Compound & Symmetry & Case & Method & Remark & Result \\
\hline
RbAu & Pm-3m & +0.75% biaxial strain in the (001) plane & RPBE & - & E_strained − E_unstrained 0.249 meV/atom; mean biaxial stress (tension positive) 0.151 GPa \\
MoHfGaAlO8 & Cm & (010)-plane biaxial strain: +2.4%, cell clamped out of plane & DFT-r2SCAN & - & E_strained − E_unstrained 16.02 meV/atom; mean biaxial stress (tension positive) 8.373 GPa \\
AlMo6Ti & Pm-3 & [111] axis strained uniaxially by +1.5% & PET-OMat-S (machine-learned potential) & - & E_strained − E_unstrained 2.362 meV/atom; uniaxial stress (+ tensile, − compressive) 3.304 GPa \\
Ge3Si & P-4m2 & (100) biaxial strain, ε = -3% & GFN1-xTB (tight binding) & - & E_strained − E_unstrained 17.76 meV/atom; mean biaxial stress (tension positive) -3.779 GPa \\
SiO2 & C2/c & +0.8% biaxial strain in the (010) plane & non-SCC DFTB (tight binding) & - & E_strained − E_unstrained 0.552 meV/atom; mean biaxial stress (tension positive) 0.793 GPa \\
PbSiGe2 & P3m1 & [11-20] axis strained uniaxially by -1.5% & SevenNet-l3i5 (machine-learned potential) & - & E_strained − E_unstrained 1.007 meV/atom; uniaxial stress (+ tensile, − compressive) -0.769 GPa \\
TiSn2S5Se & P3m1 & +2.25% uniaxial strain along [0001] & rev-vdW-DF2 & - & E_strained − E_unstrained 0.699 meV/atom; uniaxial stress (+ tensile, − compressive) 0.560 GPa \\
MoW & Pmm2 & [010] axis strained uniaxially by +1.2% & EAM (force field) & - & E_strained − E_unstrained 2.513 meV/atom; uniaxial stress (+ tensile, − compressive) 4.243 GPa \\
PbGeCS & P3m1 & (0001)-plane biaxial strain: -1.5%, cell clamped out of plane & PBE+D3(BJ) & - & E_strained − E_unstrained 7.379 meV/atom; mean biaxial stress (tension positive) -3.876 GPa \\
Si3C2Ge & I-4m2 & (001) biaxial strain, ε = -3% & DFT (LDA) & doubtful & E_strained − E_unstrained 20.78 meV/atom \\
RuWO5 & Amm2 & +0.75% biaxial strain in the (100) plane & DFT (LDA) & doubtful: it includes the strain energy of another functional's geometry & E_strained − E_unstrained 5.821 meV/atom \\
MgKSb & P4/nmm & (110) biaxial strain, ε = -1.5% & DFT-PBE & - & E_strained − E_unstrained 2.138 meV/atom; mean biaxial stress (tension positive) -0.763 GPa \\
Ga3O4 & Fd-3m & [001] axis strained uniaxially by -0.8% & MACE-MPA-0 (machine-learned potential) & - & E_strained − E_unstrained 0.240 meV/atom; uniaxial stress (+ tensile, − compressive) -0.849 GPa \\
NbBiSn2O6 & - & 2D sheet, in-plane strain: +0.8%, biaxial & DFT-r2SCAN & - & E_strained − E_unstrained 1.030 meV/atom; average in-plane stress σ2D (+ tensile, − compressive) 1.005 N/m \\
Al2InScO6 & P-3m1 & [11-20] axis strained uniaxially by -1% & SevenNet-0 (machine-learned potential) & - & E_strained − E_unstrained 0.653 meV/atom; uniaxial stress (+ tensile, − compressive) -1.919 GPa \\
wurtzite GaN & P63mc & +1% biaxial strain in the (0001) plane & GFN1-xTB (tight binding) & - & E_strained − E_unstrained 1.741 meV/atom; mean biaxial stress (tension positive) 2.106 GPa \\
SnIn6Au2 & P-3m1 & (0001) biaxial strain, ε = +1.2% & SevenNet-0 (machine-learned potential) & - & E_strained − E_unstrained 0.654 meV/atom; mean biaxial stress (tension positive) 0.330 GPa \\
SnGe2O6 & C2/c & (001) biaxial strain, ε = +0.5% & DFT-PBEsol & - & E_strained − E_unstrained 0.361 meV/atom; mean biaxial stress (tension positive) 0.783 GPa \\
Zn2SSe & P3m1 & (11-20) biaxial strain, ε = +3% & PET-OMat-S (machine-learned potential) & - & E_strained − E_unstrained 13.88 meV/atom; mean biaxial stress (tension positive) 3.325 GPa \\
TiSiC2 & R3m & -0.75% biaxial strain in the (0001) plane & DFT-PBEsol & - & E_strained − E_unstrained 1.727 meV/atom; mean biaxial stress (tension positive) -3.136 GPa \\
PdCo & Cmmm & [001] axis strained uniaxially by -1% & EAM (force field) & - & E_strained − E_unstrained 0.332 meV/atom; uniaxial stress (+ tensile, − compressive) -0.788 GPa \\
Pb6SeS5 & C2/m & (010) biaxial strain, ε = +1.5% & DFT (LDA) & - & E_strained − E_unstrained 3.528 meV/atom; mean biaxial stress (tension positive) 1.588 GPa \\
Ga3InP3As & Cm & (001)-plane biaxial strain: -3%, cell clamped out of plane & PET-OMat-S (machine-learned potential) & - & E_strained − E_unstrained 21.65 meV/atom; mean biaxial stress (tension positive) -5.407 GPa \\
NiCo3Fe2 & Cm & (100) biaxial strain, ε = +0.75% & SevenNet-0 (machine-learned potential) & - & E_strained − E_unstrained 0.596 meV/atom; mean biaxial stress (tension positive) 1.157 GPa \\